With DFT (r2SCAN), we obtain for O_i near the a-HfO2/a-In3GaZn2O8 interface (1.8 Å into the amorphous In3GaZn2O8 from interface 1, bonded to 1 Hf + 1 O at charge +2, bonded to 1 Hf + 2 Zn at charge -2) (remark: one site in one model; one charge is only metastable; the glass itself may hold the carrier; its depth differs with its charge; the same calculation in HSE06 missed its lab check) a (+2/+1) charge transition level above the VBM of amorphous In3GaZn2O8 of -0.23 eV, a (+2/0) charge transition level above the VBM of amorphous In3GaZn2O8 of -0.27 eV and a (+1/0) charge transition level above the VBM of amorphous In3GaZn2O8 of -0.30 eV.

With DFT (r2SCAN), we obtain for O vacancy near the amorphous Al2O3/amorphous In3GaZn2O8 interface (2-coordinated site (all Al) in amorphous Al2O3, 2.1 Å away from interface 2) (remark: one site in one model; one charge is only metastable; not converged with the cell's size; a lower structure may be missing; the same calculation in HSE06 missed its lab check) a (+2/+1) charge transition level above the VBM of amorphous In3GaZn2O8 of 2.86 eV and a (+2/0) charge transition level above the VBM of amorphous In3GaZn2O8 of 2.26 eV.